DFT results

Q: What does PET-MAD-S 1.6 (machine-learned potential) give for ScRhPtSn in I-4m2?
A: The bulk modulus B0 is 145 GPa.

Task: estimate the PET-OMat-S (machine-learned potential) result for In7As4Sb3 in R3.
Answer: bulk modulus B0 43 GPa

Task: estimate the Stillinger-Weber (force field) result for Cd2Hg4Se3S3 in P1.
Answer: bulk modulus B0 59 GPa

Task: estimate the rVV10 result for SrPb2O2Cl2 in C2/m.
Answer: bulk modulus B0 29 GPa